First-principles data

Crystal & Symmetry & Case & Method & Remark & log₁₀ c$_{eq}$ (dissolved Cl atoms per host atom, T = 100 °C) & log₁₀ c$_{eq}$ (dissolved Cl atoms per host atom, T = 400 °C) & log₁₀ c$_{eq}$ (dissolved Cl atoms per host atom, T = 800 °C) \\
\hline
Au & Fm$\bar{3}$m & interstitial Cl, at 1 bar Cl$_{2}$, assuming no compound formation & DFT-r2SCAN & not checked against measurements; the small cell strains the interstitial, raising its energy & -45.0 & -26.8 & -18.3 \\